Simulation summary

formula & case & functional & remark & transition-state energy relative to the separated reactants [eV] \\
\hline
wurtzite-structure (B4) CoO(0001) with 5.7 bridging OH per nm², standing in for the native oxide of cobalt & reaction MoF6 → MoF5* + F*, 1.40 nm² cell & optB88-vdW//r2SCAN+rVV10 & r2SCAN+rVV10 missed its lab check on barriers; a higher saddle may lie on the way; a lower path may exist; other bonds change too; the saddle may be that of another motion; this method nearly closes the oxide's gap & -2.55 \\